Computed values

r2SCAN gives CaLaAgIn (F-43m, cubic) an imaginary part of the dielectric constant due to interband transitions at 3 eV of 5.1 and an imaginary part of the dielectric constant due to interband transitions at 5 eV of 5.5. HSE06 gives Cs3TlCo2Br8 (P-3m1) a calculated min. direct gap of 3.80 eV and a calculated electronic band gap Eg with SOC included of 3.68 eV. r2SCAN predicts that KAg(NO3)2 (P21/c) has a hydrostatic pressure coefficient of the energy gap of -48.5 meV/GPa, a calculated hydrostatic deformation potential of the gap (dE_g/dlnV) of 1.21 eV, a calculated logarithmic volume derivative of the minimum direct bandgap of 1.21 eV and a bulk modulus of 24.9 GPa. r2SCAN predicts that La2Ag4Al5 (Immm, orthorhombic) has a principal component of the electric field gradient at the lanthanum site of 5.05 ×10²¹ V/m², an EFG asymmetry parameter η at the La site of 0.15, an unsigned quadrupole coupling constant (QCC) of La of 25.2 MHz, a maximum lanthanum nuclear quadrupole resonance (NQR) frequency of 5.38 MHz, a principal component of the electric field gradient at the silver site of -6.44 ×10²¹ V/m² and an EFG asymmetry parameter η at the Ag site of 0.25. r²SCAN+U shifted to the HSE06 gap gives Li5CrBr2Cl6 (Cmmm, orthorhombic) a refractive index at 589 nm for light polarized along a of 1.82, a refractive index nb at 589 nm of 1.89 and a refractive index at 589 nm for light polarized along c of 1.83. r²SCAN + spin-orbit coupling gives KCuF4 (P21/c, monoclinic) a VB spin splitting of 0.00 meV, a valence-band spin-splitting coefficient α of 0.00 eV Å, a conduction-band spin splitting of 0.00 meV and a linear spin-splitting coefficient of the conduction band of 0.00 eV Å. r²SCAN+rVV10 predicts that K2PdTeS (Imm2) has a valence-band separation Ev1 − Ev2 of 0.02 eV. r2SCAN gives Cs3YF6 (P21/c, monoclinic) an Y–F nearest-neighbor distance of 2.18 Å and a Cs–F nearest-neighbor distance of 2.89 Å. r2SCAN predicts that La3Ni8Zn3 (Immm) has an imaginary part of the dielectric constant due to interband transitions at 3 eV of 13 and an imaginary part of the dielectric constant due to interband transitions at 5 eV of 6.7. r2SCAN gives Sc4Ni2Rh (R-3m, rhombohedral) a mean Bader charge on scandium atoms of 1.44 e, a mean Bader charge on nickel atoms of -1.95 e and a mean Bader charge on rhodium atoms of -1.86 e. r2SCAN gives Pa2F9 (I-43m, cubic) a mean atoms-in-molecules (AIM) basin volume for Pa of 14.6 Å^3 and a mean atoms-in-molecules (AIM) basin volume for F of 13.4 Å^3. r²SCAN+rVV10 shifted to the HSE06 gap gives C14H18N2O (P-1, triclinic) a direct absorption onset at α = 1 μm⁻¹ of 3.72 eV, a calculated E_onset − Eg of 0.02 eV, a direct absorption onset at α = 10 μm⁻¹ of 3.72 eV, a direct absorption coefficient at 589 nm of 0.00 per μm and an ideal solar cell efficiency for a 0.5 μm thick absorber with direct absorption only of 0.5 %.